Calculated properties

- clean GaAs(110), O atom (bonded to H and O, and to Ga of the surface) of intact adsorbed H2O2, at a coverage of 0.74/nm²: r2SCAN on r2SCAN+rVV10 geometries (remark: at best metastable, as a reacted form is lower) Bader charge of O (ground state) -0.71 e
- Si-Si bond cleavage in Si(SiH3)F2-SiH3 (a cluster model of silicon) by OH⁻ in aqueous solution, no added explicit water, 1 mol L⁻¹ etchant, associative reaction path: PBE0-D3(BJ)/SMD//B3LYP-D4 (remark: this method missed its lab check; with so few waters the barrier may be far off) Gibbs energy barrier at 25 °C (largest rise from the reactants or any minimum reached first) 34.7 kJ/mol, log10 of the Eyring rate per bond in s⁻¹ (25 °C, 1 mol/L of etchant) 6.7
- pristine Ta(110), N atom (bonded to 5 Ta of the surface) of adsorbed atomic N, at a coverage of 0.81/nm²: r2SCAN on r2SCAN+rVV10 geometries Bader charge of N (ground state) -1.68 e, Bader charge of N (with the core hole, counting its charge) -1.39 e, adsorbate's gain of Bader electrons with the core hole (which overstates the charge transfer) 0.72
- amorphous oxide of In and Zn in the atomic ratio 1:5, O atom (bonded to 1 In and 3 Zn at 1.93 to 2.43 Å), undefected host, quenched structure no. 4: LAK on r2SCAN geometries (remark: such values missed their lab check; a learned potential made the glass) quadrupole coupling C_Q of ¹⁷O 2.45 MHz